According to r²SCAN, the (001) face of indium hafnium zirconium nitride (In$_{14}$Hf$_{7}$Zr$_{13}$N$_{30}$) (Pm) has a non-dissociative H$_{2}$O adsorption energy with the r2SCAN functional of -0.09 eV.
According to r²SCAN, the (112) face of Mg-Pt-Zn compound MgPt$_{2}$Zn (I4/mmm) has a non-dissociative H$_{2}$O adsorption energy with the r2SCAN functional of -0.78 eV.
According to r²SCAN, the (001) face of niobium rhodium germanide (NbRh$_{4}$Ge) (P4/mmm) has a non-dissociative H$_{2}$O adsorption energy with the r2SCAN functional of -0.21 eV.
At the r²SCAN level, the (0001) face of Rh-Ir-Pt compound RhIrPt (P-3m1) shows a non-dissociative H$_{2}$O adsorption energy with the r2SCAN functional of -0.26 eV.
At the r²SCAN level, the (010) surface of Hf8Cu5Pb2 (Cmmm) shows a non-dissociative H$_{2}$O adsorption energy with the r2SCAN functional of -0.06 eV.
According to r²SCAN, the (001) surface of Ir6ZnAl5 (P4/mmm) has a non-dissociative H$_{2}$O adsorption energy with the r2SCAN functional of -0.83 eV.
At the r²SCAN level, the (0001) surface of Ti13Sn8N7 (R3m) shows a non-dissociative H$_{2}$O adsorption energy with the r2SCAN functional of -0.11 eV.
At the r²SCAN level, the (010) face of Ga$_{9}$Ni$_{6}$Co$_{2}$LiAs$_{2}$ (P2/m) shows a non-dissociative H$_{2}$O adsorption energy with the r2SCAN functional of -0.69 eV.
At the r²SCAN level, the (001) face of hafnium gold nitride (Hf$_{11}$Au$_{6}$N$_{6}$) (Pmmn) shows a non-dissociative H$_{2}$O adsorption energy with the r2SCAN functional of -0.37 eV.
At the r²SCAN level, the (010) face of Ta-Nb-Hg-Bi compound TaNb$_{5}$HgBi (Cmcm) shows a non-dissociative H$_{2}$O adsorption energy with the r2SCAN functional of -0.22 eV.
At the r²SCAN level, the (010) face of NiZr$_{2}$Si$_{4}$SbTe (Cmmm) shows a non-dissociative H$_{2}$O adsorption energy with the r2SCAN functional of -0.16 eV.
According to r²SCAN, the (001) surface of Sc2RhAu2 (I4/mmm) has a non-dissociative H$_{2}$O adsorption energy with the r2SCAN functional of -0.24 eV.
At the r²SCAN level, the (10-14) face of niobium vanadium carbide (NbVC$_{2}$) (R-3m) shows a non-dissociative H$_{2}$O adsorption energy with the r2SCAN functional of -0.67 eV.
At the r²SCAN level, the (112) face of Ac-Pd-Au compound Ac$_{2}$Pd$_{5}$Au (P4/mmm) shows a non-dissociative H$_{2}$O adsorption energy with the r2SCAN functional of -0.96 eV.
At the r²SCAN level, the (111) face of Tc-Ir compound TcIr$_{3}$ (Pm-3m) shows a non-dissociative H$_{2}$O adsorption energy with the r2SCAN functional of -0.73 eV.
At the r²SCAN level, the (001) face of Hf-Ti-Ta-Au compound Hf$_{2}$TiTa$_{5}$Au$_{2}$ (Pmma) shows a non-dissociative H$_{2}$O adsorption energy with the r2SCAN functional of -0.30 eV.
At the r²SCAN level, the (001) surface of Ti2NbAu2B4 (P21/m) shows a non-dissociative H$_{2}$O adsorption energy with the r2SCAN functional of -0.29 eV.
At the r²SCAN level, the (001) face of vanadium gold carbide (V$_{36}$Au$_{12}$C$_{25}$) (C2/m) shows a non-dissociative H$_{2}$O adsorption energy with the r2SCAN functional of -0.25 eV.
According to r²SCAN, the (001) face of Ru$_{2}$GeSi (Pmma) has a non-dissociative H$_{2}$O adsorption energy with the r2SCAN functional of -0.26 eV.
According to r²SCAN, the (0001) face of Ru-Ir compound Ru$_{3}$Ir (R-3m) has a non-dissociative H$_{2}$O adsorption energy with the r2SCAN functional of -0.38 eV.
At the r²SCAN level, the (10-10) face of zirconium tin nitride (Zr$_{2}$SnN) (P6$_{3}$/mmc) shows a non-dissociative H$_{2}$O adsorption energy with the r2SCAN functional of -0.79 eV.
According to r²SCAN, the (031) face of cobalt vanadium nitride (Co$_{2}$VN$_{3}$) (Imm2) has a non-dissociative H$_{2}$O adsorption energy with the r2SCAN functional of -0.75 eV.
At the r²SCAN level, the (101) face of Ti-Ni-Pt-Zn compound TiNi$_{2}$Pt$_{10}$Zn$_{3}$ (P4/mmm) shows a non-dissociative H$_{2}$O adsorption energy with the r2SCAN functional of -1.05 eV.
According to r²SCAN, the (111) surface of Fe3Co4Ni16B6 (F-43m) has a non-dissociative H$_{2}$O adsorption energy with the r2SCAN functional of -0.84 eV.
At the r²SCAN level, the (100) face of tau-boride Ni$_{21}$B$_{6}$Sb$_{2}$ shows a non-dissociative H$_{2}$O adsorption energy with the r2SCAN functional of -0.61 eV.
At the r²SCAN level, the (100) surface of Ni3Si2 (Cmcm) shows a non-dissociative H$_{2}$O adsorption energy with the r2SCAN functional of -0.49 eV.
At the r²SCAN level, the (121) surface of Pt3Si (Immm) shows a non-dissociative H$_{2}$O adsorption energy with the r2SCAN functional of -0.67 eV.
According to r²SCAN, the (001) face of Co-Ru-Pd compound Co$_{3}$RuPd$_{2}$ (P4mm) has a non-dissociative H$_{2}$O adsorption energy with the r2SCAN functional of -0.35 eV.
At the r²SCAN level, the (0001) face of titanium silver carbide (Ti$_{2}$AgC) (R-3m) shows a non-dissociative H$_{2}$O adsorption energy with the r2SCAN functional of -0.28 eV.
At the r²SCAN level, the (100) face of Ir$_{2}$GeSi (P2$_{1}$/c) shows a non-dissociative H$_{2}$O adsorption energy with the r2SCAN functional of -0.41 eV.
At the r²SCAN level, the (101) face of AlZn$_{3}$CuPt$_{9}$Ni$_{2}$ (Pmmm) shows a non-dissociative H$_{2}$O adsorption energy with the r2SCAN functional of -0.62 eV.
According to r²SCAN, the (110) surface of NiPt4Ga2 (Ibam) has a non-dissociative H$_{2}$O adsorption energy with the r2SCAN functional of -0.49 eV.